DFT results

Task: estimate the PBEsol result for a Hf dopant on a Ti site in TiTaC2 in Pmmn, No. 59 (site fraction 1/8).
Answer: substitution energy E_sub 0.14 eV

Task: estimate the revPBE result for β-tin (100) (8.9 Å thick film).
Answer: density of electronic states g(E) within roughly 0.2 eV on either side of the Fermi level 0.525 states/eV per atom

Task: estimate the PBE result for a neutral Al interstitial in InAlS3 in R3c (30-atom cell, from the pure elements).
Answer: E_form 1.40 eV

Task: estimate the PBE result for Al4P2AsSb (010) in Cm, No. 8 (8.1 Å thick film).
Answer: electron affinity χ 4.23 eV

Q: What does HSE06 give for a neutral P vacancy (site 3 of 4) in Ga5NP4 in R3m (30-atom cell) (remark: doubtful)?
A: The total spin magnetic moment of the cell is 0.500 μB and the maximum atom-resolved spin moment is 0.106 μB.

Q: What does HSE06@PBE give for P substituting for O (site 1 of 8) in SiO2 in P1 (1 in 16) (remark: doubtful)?
A: The calculated largest eigenvalue gap in the neighborhood of the Fermi level is 2.824 eV.
In experiments on undoped SiO2 (phase not stated), the band gap is 9.0 eV (indirect).

Q: What does r2SCAN give for the (010) surface of CaZrSi2 in Amm2 (4.1 Å film) (remark: doubtful)?
A: The density of states at the Fermi energy is 0.891 states/eV per atom.

Task: estimate the LDA result for an Al dopant on a Hf site (6-fold site) in Hf5SiN8 in F-43m, No. 216 (20% Al-doped) (remark: doubtful: the moment doesn't fit the electron count, so bands are partly filled on this k-mesh).
Answer: total spin magnetic moment of the cell 0.774 μB and maximum atom-resolved spin moment 0.086 μB

Task: estimate the PBEsol result for Ni2ZnGa in P4/mmm, No. 123.
Answer: density of electronic states g(E) within roughly 0.2 eV on either side of the Fermi level 0.527 states/eV per atom, ⟨vF⟩ 5.304 10⁵ m/s, G_VRH 39.58 GPa, Young's modulus E in the Hill approximation 110.3 GPa, C11 180.4 GPa and C12 170.7 GPa

Q: What does WC give for TiAl4 (001) in Immm, No. 71 (21.1 Å thick film)?
A: The density of electronic states g(E) within roughly 0.2 eV on either side of the Fermi level is 0.764 states/eV per atom.

Task: estimate the PBE result for the (010) surface of Ta2O5 in Cmmm (19.5 Å film).
Answer: electron affinity χ 4.60 eV
As measured, Ta2O5 (phase not stated) has an electron affinity of 3.3 eV.

Task: estimate the PBE result for HfTi3 (110) in Pmmm, No. 47 (7.3 Å thick film).
Answer: surface energy 1.78 J m-2

Q: What does LDA give for a neutral Sc-site vacancy (site 1 of 4) in Sc8InGaAl2N12 in P-1, No. 2 (cell size N_atoms = 24) (remark: doubtful)?
A: The total spin magnetic moment of the cell is 0.008 μB and the maximum atom-resolved spin moment is 0.006 μB.

Task: estimate the r2SCAN result for HfZr3Se8 in C222, No. 21.
Answer: enthalpy of formation -1.43 eV per atom

Q: What does r2SCAN give for a Ge dopant on a Si site (next to 2 Si, 4 Ti and 3 Zr) in ZrTiSi2 in Pmn2_1, No. 31 (25% Ge-doped)?
A: The density of electronic states g(E) within roughly 0.4 eV on either side of the Fermi level is 0.329 states/eV per atom.

Q: What does PBEsol give for YPtGa (10-10) in P-62m, No. 189 (6.3 Å thick film)?
A: The surface energy is 1.64 J m-2.